Computed values

α-quartz SiO2(0001) with 9.7 geminal silanols per nm², etch step (*O)2Si(OH)2 + H2O(g) + NH3(g) → (*O)Si(OH)3 + *OH + NH3(g) (H2O breaking the Si-O back bond, with NH3 as the proton's relay), 1.44 nm² cell; r2SCAN+rVV10 (remark: not checked against measurements; a better way to the gas may need less); desorption energy of the gas-phase product: 0.51 eV